Q: What does rev-vdW-DF2 give for MgIr2Sn2 (Pmmn)?
A: The N(E) within ~0.2 eV of E_F is 0.418 states/eV per atom.

Q: What does MS0 give for rhombohedral MoV₂CrO₆ (#146) (-2.4% equibiaxial strain in (0001)) (remark: doubtful)?
A: The N(E) within ~0.2 eV of E_F is 0.464 states/eV per atom and the highest spin moment of any atom is 2.534 Bohr magnetons.

Q: What does GGA-PBEsol give for tetragonal CoLa₂MgC (#123)?
A: The N(E) within ~0.2 eV of E_F is 0.713 states/eV per atom, the Voigt–Reuss–Hill shear modulus is 32.09 GPa, the Hill Young's modulus E_H is 85.00 GPa, the single-crystal elastic constant C11 is 148.3 GPa, the single-crystal elastic constant C12 is 27.30 GPa and the single-crystal elastic constant C13 is 38.30 GPa.

Q: What does TM give for Nb3Co2NiSi3 (P3m1) (+2% uniaxial strain along [0001])?
A: The N(E) within ~0.2 eV of E_F is 0.395 states/eV per atom, the E_strained − E_unstrained is 2.889 meV/atom and the uniaxial stress σ (positive in tension) is 3.555 GPa.

Q: What does SCAN give for hexagonal SnCu₂Zr (#194) (-3.6% equibiaxial strain in (0001))?
A: The N(E) within ~0.2 eV of E_F is 0.131 states/eV per atom.

Q: What does HSE give for monoclinic AlLiCu₄ (#12)?
A: The N(E) within ~0.2 eV of E_F is 0.238 states/eV per atom.

Task: estimate the LDA result for hexagonal ZnV₄C₂As (#187).
Answer: N(E) within ~0.2 eV of E_F 0.529 states/eV per atom

Task: estimate the GGA-PBEsol result for tetragonal Al₄In₂CdLa (#123) (ε_[110] = +1.5%, uniaxial).
Answer: N(E) within ~0.2 eV of E_F 0.359 states/eV per atom, E_strained − E_unstrained 0.589 meV/atom and uniaxial stress σ (positive in tension) 0.550 GPa